First-principles data

Crystal	Case	Method	Remark	Stable charge state q at E<sub>F</sub> = E<sub>V</sub> (amorphous Y<sub>2</sub>O<sub>3</sub>) [e]	q at E<sub>F</sub> = E<sub>CBM</sub> of amorphous Y<sub>2</sub>O<sub>3</sub> [e]
near-interfacial V_O in an amorphous Y<sub>2</sub>O<sub>3</sub>/SiO<sub>2</sub> bilayer, both layers amorphous	within a-SiO<sub>2</sub>, 4.3 Å beyond interface 1, first shell of 2 Si	HSE	one site in one model; shallow levels aren't counted	2	0.00